Computed values

ZnEt2 adsorbed on bare cubic TaN(100), distorted, coverage 0.65 per nm², intact by r²SCAN+rVV10 (remark: the thin slab distorts; the surface is metastable, as it has a lower form) -> deformation energy of the surface 0.22 eV, adsorbate deformation energy 0.59 eV, interaction term of the adsorption energy, with adsorbate and surface in their deformed geometries -2.32 eV, nonlocal correlation contribution to the adsorption energy (dispersion) -0.63 eV
C<sub>2</sub>H<sub>6</sub> on amorphous Al<sub>2</sub>O<sub>3</sub> with 7.2 OH/nm², coverage 0.90 × 10¹⁴ cm⁻², molecular state by r²SCAN+rVV10 (remark: one small patch, and a learned potential made the glass; the surface is metastable, as it has a lower form) -> deformation energy of the surface 0.00 eV, adsorbate deformation energy 0.00 eV, interaction term of the adsorption energy, with adsorbate and surface in their deformed geometries -0.33 eV, nonlocal correlation contribution to the adsorption energy (dispersion) -0.20 eV
aniline adsorbed on Si(100)-(2×1), with one Cl on each dimer atom, coverage 0.85 × 10¹⁴ cm⁻², molecular state by r²SCAN+rVV10 -> deformation energy of the surface 0.00 eV, adsorbate deformation energy 0.00 eV, interaction term of the adsorption energy, with adsorbate and surface in their deformed geometries -0.39 eV, nonlocal correlation contribution to the adsorption energy (dispersion) -0.24 eV
MeOH adsorbed on bare monoclinic ZrO2(-111), coverage 0.75 per nm², intact by r²SCAN+rVV10 -> deformation energy of the surface 0.40 eV, adsorbate deformation energy 0.15 eV, interaction term of the adsorption energy, with adsorbate and surface in their deformed geometries -1.99 eV, nonlocal correlation contribution to the adsorption energy (dispersion) -0.23 eV, change in zero-point vibrational energy on adsorption 0.05 eV, largest harmonic wavenumber of the adsorbed species 3137 cm⁻¹
OH adsorbed on amorphous SiO2 with 2.1 OSiMe3 and 2.1 OH per nm², coverage 0.69 × 10¹⁴ cm⁻², molecular state by r²SCAN+rVV10 (remark: distant slab atoms move, so it may depend on the cell's size; one small patch, and a learned potential made the glass; the surface is metastable, as it has a lower form) -> deformation energy of the surface 3.87 eV, adsorbate deformation energy 0.00 eV, interaction term of the adsorption energy, with adsorbate and surface in their deformed geometries -4.34 eV, nonlocal correlation contribution to the adsorption energy (dispersion) -0.12 eV, change in zero-point vibrational energy on adsorption 0.17 eV, largest harmonic wavenumber of the adsorbed species 3842 cm⁻¹
Mo(C6H6)2 adsorbed on bare Co(0001), coverage 1.19 per nm², intact by r²SCAN+rVV10 (remark: partly dissociated, with a bond stretched by over 18%) -> deformation energy of the surface 0.32 eV, adsorbate deformation energy 6.35 eV, interaction term of the adsorption energy, with adsorbate and surface in their deformed geometries -8.29 eV, nonlocal correlation contribution to the adsorption energy (dispersion) -1.28 eV
H<sub>2</sub> adsorbed on freestanding monolayer h-BN, coverage 0.74 × 10¹⁴ cm⁻², molecular state by r²SCAN+rVV10 -> deformation energy of the surface 0.00 eV, adsorbate deformation energy 0.00 eV, interaction term of the adsorption energy, with adsorbate and surface in their deformed geometries -0.04 eV, nonlocal correlation contribution to the adsorption energy (dispersion) -0.03 eV, change in zero-point vibrational energy on adsorption 0.02 eV, largest harmonic wavenumber of the adsorbed species 4404 cm⁻¹
W(NtBu)2(NMe2)2 adsorbed on bare NiSi(010), in the setting Pnma, whose b is the shortest axis, coverage 0.44 × 10¹⁴ cm⁻², molecular state by r²SCAN+rVV10 (remark: partly dissociated, with a bond stretched by over 18%; the thin slab distorts; the surface is metastable, as it has a lower form) -> deformation energy of the surface 0.32 eV, adsorbate deformation energy 5.37 eV, interaction term of the adsorption energy, with adsorbate and surface in their deformed geometries -9.49 eV, nonlocal correlation contribution to the adsorption energy (dispersion) -1.42 eV